Simulation summary

## K2TcH9 [R32]
DFT-r2SCAN results
Bader charge of H: -0.30 e

## ZrSnCl6 [P31c]
DFT-HSE06 results
calculated band gap: 3.84 eV

## AlCrO3 [P2_1/m]
r²SCAN+U results
net moment: 0.00 μB/atom

## PbBiZn3FeS7 [Pm]
a learned potential, on a structure that the potential relaxed and DFT didn't results
volume by a learned potential, on a structure that it relaxed and DFT didn't: 21.71 Å³ per atom
formation energy by a learned potential, on a structure that it relaxed and DFT didn't: -0.631 eV per atom
energy above rivals by a learned potential, on a structure that it relaxed and DFT didn't: 100 meV per atom

## TiTcS2Br2 [Imm2]
DFT-r2SCAN results
net moment: 0.00 μB/atom

## Ba2HfO4 [I4/mmm]
DFT-HSE06 results
calculated band gap: 4.85 eV

## KCoNiAs2 [I-4m2]
DFT-r2SCAN results
net moment: 0.00 μB/atom

## TaNbS4 [R3m]
r²SCAN+rVV10 results
energy of formation: -1.22 eV/atom